We ran r²SCAN on an O atom (bonded to 1 In and 2 Ga; 2.54 Å from the defect) at interstitial H (charge -1; as a hydroxyl; nearest metals Ga at 2.5 Å, In at 2.7 Å, Ga at 2.9 Å, In at 2.9 Å and Ga at 3.1 Å) in amorphous In-Ga-Zn-O (In:Ga:Zn = 2:3:1) (remark: such values missed their lab check; a learned potential made the glass; metals trap two of the electrons, and in HSE06 such forms are almost never as stable as charge +1) and found that its quadrupole coupling C_Q of ¹⁷O is 4.22 MHz and its field-gradient asymmetry η is 0.58.